Calculations on TiRb2Se2S [P-1] with r2SCAN+rVV10 yield a mean electron effective mass of 13.00 electron masses.
Calculations on C12H7Br2N [P21] with r2SCAN+rVV10 yield a mean electron effective mass of 8.40 electron masses.
With HSE06, we obtain for MgBaGe [P213] a calculated band gap of 0.8 eV.
With r2SCAN, we obtain for Al4Au2Pd3 [C2/m] an electrons per atom (filled shells, Pd 4d) of 9.4, a band centre from the Fermi level (filled shells, Pd 4d) of -3.62 eV, an electrons per atom (filled shells, Au 5d) of 9.6, a band centre from the Fermi level (filled shells, Au 5d) of -6.02 eV, an electrons per atom (filled shells, Al 3p) of 2.3 and a band centre from the Fermi level (filled shells, Al 3p) of -4.55 eV.
With r2SCAN, we obtain for Al3GaCa4 [Pmm2] a mean Bader basin volume (Ca) of 16.4 Å³, a mean Bader basin volume (Ga) of 39.7 Å³ and a mean Bader basin volume (Al) of 37.1 Å³.
Calculations on In8Ga [I4/mmm] with r2SCAN yield a permittivity at 633 nm (ε1) of -43 and a permittivity at 633 nm (ε2) of 17.
Calculations on BeCdTe2 [P-4m2] with r2SCAN + SOC yield a valence spin splitting of 0.00 meV, a valence spin splitting coefficient α of 0.07 eV Å, a conduction spin splitting of 4 meV and a conduction spin splitting coefficient α of 0.18 eV Å.
Calculations on SnMnRb2S4 [I-4] with r2SCAN+rVV10 yield a volume of 28 Å³ per atom.
Calculations on Zn6IrMg2 [P42/mnm] with r2SCAN yield a volume of 15 Å³ per atom.
Calculations on YbSrI4 [P2/m] with r2SCAN shifted to the HSE06 gap + SOC yield a calculated onset above band gap of 0.01 eV, an onset of direct absorption at 10 per μm of 6.74 eV, a direct absorption at 589 nm of 0.00 per μm and an efficiency of an ideal solar cell 0.5 μm thick by direct absorption of 11.2 %.
Calculations on hexagonal DyO3H3 [P63/m] with r2SCAN yield an electron mass (in the ab plane) of 0.61 m_e and an electron mass (along c) of 0.55 m_e.
With r2SCAN, we obtain for Fe24LiK6S26Cl [Pmm2] an energy above hull of 0.0 meV/atom, a cohesive energy of 4.20 eV/atom and a density of 3.55 g/cm³.
Calculations on TlRbFr2Br6 [Fm-3m] with r2SCAN+rVV10 yield a formation energy of -1.4 eV per atom.
Calculations on ZrMnCsS3 [Cmcm] with r2SCAN+rVV10 yield a plasma frequency of 2.10 eV, a rms Fermi velocity of 4.39 ×10⁵ m/s, a resistivity times mean free path of 51.3 ×10⁻¹⁶ Ω m², a lowest plasma frequency of 0.14 eV, a highest plasma frequency of 3.06 eV and a resistivity times mean free path along best axis of 25.9 ×10⁻¹⁶ Ω m².
Calculations on PtRh3Ge2 [Pmc21] with r2SCAN yield a width of hyperbolic range of 0.00 eV and a mean interband ε2 from 800 to 2500 nm of 43.
With r2SCAN, we obtain for ZrRhIr [P63/mmc] a states at Fermi level with spin-orbit coupling of 0.55 per eV per atom and a cohesive energy with spin-orbit coupling of 6.53 eV/atom.
Calculations on C14H12F2O8Zn [C2/c] with r2SCAN+rVV10 yield an energy above hull of 197 meV/atom, a cohesive energy of 5.04 eV/atom and a density of 1.99 g/cm³.
With r2SCAN, we obtain for Sn2P5O15 [Pc] an elastic constant (C11) of 61.2 GPa, an elastic constant (C12) of 23.0 GPa, an elastic constant (C13) of 27.8 GPa, an elastic constant (C22) of 80.6 GPa, an elastic constant (C23) of 38.6 GPa and an elastic constant (C33) of 80.0 GPa.
With r2SCAN + SOC, we obtain for CdSrGeSe4 [Ama2] a valence spin splitting of 0.00 meV, a valence spin splitting coefficient α of 0.10 eV Å and a conduction spin splitting of 0.00 meV.
Calculations on AlLaBa2S5 [Cmc21] with r2SCAN+rVV10 yield a field gradient Vzz (La) of 4.73 ×10²¹ V/m², a field gradient's asymmetry (La) of 0.03, a quadrupole coupling size (La) of 23.6 MHz, a highest NQR line (La) of 5.05 MHz, a field gradient Vzz (Al) of -2.12 ×10²¹ V/m² and a field gradient's asymmetry (Al) of 0.33.
With r2SCAN, we obtain for PdRaTeO6 [P312] an electron mass (in the ab plane) of 1.5 m_e and an electron mass (along c) of 6.6 m_e.
With r2SCAN+U, we obtain for Tl2CeNpO6 [Fm-3m] an energy above hull of 59 meV/atom and a density of 9.00 g/cm³.
Calculations on HfSc4N4 [R-3m] with r2SCAN yield a bulk modulus of 165 GPa.
With r2SCAN+rVV10, we obtain for C4H4BrCuO4PS [P21/c] an electrons per atom (filled shells, Br 4p) of 5.0 and a band centre from the valence band top (filled shells, Br 4p) of -2.57 eV.
Calculations on Ca2Pd4Sb3As [P-4m2] with r2SCAN yield a resistivity times mean free path along worst axis of 28.1 ×10⁻¹⁶ Ω m².
With r2SCAN, we obtain for Sn4Sr4O11 [Pm] an electrons per atom (filled shells, Sn 5s) of 0.8, a band centre from the valence band top (filled shells, Sn 5s) of -7.67 eV, an electrons per atom (filled shells, Sn 5p) of 1.1, a band centre from the valence band top (filled shells, Sn 5p) of -5.09 eV, an electrons per atom (filled shells, O 2p) of 5.2 and a band centre from the valence band top (filled shells, O 2p) of -3.73 eV.
With r2SCAN, we obtain for Ba2PuHfN4 [P4mm] an energy above hull of 25 meV/atom, a cohesive energy of 5.46 eV/atom, a density of 8.19 g/cm³ and a formation energy with spin-orbit coupling of -1.381 eV/atom.
Calculations on RuLi4O5 [C2/c] with r2SCAN yield an electrons per atom (filled shells, Ru 4d) of 5.4, a band centre from the valence band top (filled shells, Ru 4d) of -5.25 eV, an electrons per atom (filled shells, O 2p) of 5.0 and a band centre from the valence band top (filled shells, O 2p) of -3.01 eV.
With r2SCAN+rVV10, we obtain for ZnRb2GeS4 [Fddd] a nearest neighbours (Ge–S) of 2.22 Å, a nearest neighbours (Zn–S) of 2.36 Å and a nearest neighbours (Rb–S) of 3.41 Å.
Calculations on C7H11NO5 [P-1] with r2SCAN+rVV10 yield an elastic constant (C11) of 28.0 GPa, an elastic constant (C12) of 13.6 GPa, an elastic constant (C13) of 14.4 GPa, an elastic constant (C22) of 25.3 GPa, an elastic constant (C23) of 16.7 GPa and an elastic constant (C33) of 41.8 GPa.
Calculations on SrCaCrP2O8 [P-1] with r2SCAN+U yield a volume of 13 Å³ per atom.
With r2SCAN, we obtain for CuFeZrSc [F-43m] (remark: metallic, and in good metals electrons carry most of the heat) a bulk over shear modulus of 2.34, a longitudinal sound speed of 5.00 km/s, a transverse sound speed of 2.61 km/s, a mean sound speed of 2.92 km/s, a Debye temperature of 341 K and a minimum lattice thermal conductivity of 0.87 W/(m K).